First-principles data

1. AlN(10-10)–Zr<sub>3</sub>Ir interface: r²SCAN with HSE06 band edges (remark: this method failed its lab check) n-type SBH 2.29 eV, p-type SBH 3.31 eV
2. WSi2 on ZnTe(001): r²SCAN with HSE06 band edges (remark: this method failed a lab check: a barrier's change between two contacts on one III–V crystal; this method failed a lab check: a barrier's change between two nitrides or other such compounds on Si or Ge) n-type SBH 1.25 eV, p-type SBH 0.71 eV
3. LaB<sub>6</sub>(111) (Pm-3m) deposited on As<sub>2</sub>Te<sub>3</sub>(100) (C2/m): r²SCAN+rVV10 with HSE06 band edges (remark: this method failed a lab check: a barrier's change between two metals on one substrate) n-type SBH -0.05 eV, p-type SBH 0.72 eV
4. ZnO(10-10)–TaNi<sub>3</sub> interface: r²SCAN with HSE06 band edges (remark: this method failed its lab check) n-type SBH -0.13 eV, p-type SBH 2.63 eV
5. 3C-SiC(100)–LaPd<sub>5</sub> interface: r²SCAN with HSE06 band edges (remark: this method failed its lab check) n-type SBH 0.70 eV, p-type SBH 1.52 eV
6. P-6m2 NbN(10-10) on Pnna GeAsSe(001): r²SCAN+rVV10 with HSE06 band edges (remark: this method failed a lab check: a barrier's change between two metals on one substrate) n-type SBH 1.72 eV, p-type SBH 0.56 eV
7. Ta(100) (Im-3m) deposited on AlInN<sub>2</sub>(010) (Pmc2<sub>1</sub>) [wurtzite (10-10)]: r²SCAN+rVV10 with HSE06 band edges (remark: this method failed a lab check: a barrier's change between two metals on one substrate) n-type SBH 0.31 eV, p-type SBH 2.21 eV
8. PtCoO<sub>2</sub>(01-12) (R-3m) deposited on Sc<sub>2</sub>Se<sub>3</sub>(001) (Fddd): r²SCAN+rVV10 with HSE06 band edges (remark: this method failed a lab check: a barrier's change between two metals on one substrate) n-type SBH 0.64 eV, p-type SBH 0.61 eV
9. AlGaN<sub>2</sub>(000-1)–RuAl interface: r²SCAN with HSE06 band edges (remark: this method failed its lab check) n-type SBH 1.98 eV, p-type SBH 2.21 eV
10. P63/mmc Zn(0001) on R-3m CuCrO2(11-20): r²SCAN+rVV10 with HSE06 band edges (remark: this method failed a lab check: a barrier's change between two metals on one substrate) n-type SBH 1.77 eV, p-type SBH 1.49 eV
11. Fm-3m Co(111) on P3121 GaPO4(0001): r²SCAN+rVV10 with HSE06 band edges (remark: this method failed a lab check: a barrier's change between two metals on one substrate) n-type SBH 2.29 eV, p-type SBH 4.43 eV
12. LaTe(100) (Fm-3m) deposited on ZrO<sub>2</sub>(100) (Pca2<sub>1</sub>): r²SCAN+rVV10 with HSE06 band edges (remark: this method failed a lab check: a barrier's change between two metals on one substrate) n-type SBH 0.50 eV, p-type SBH 5.00 eV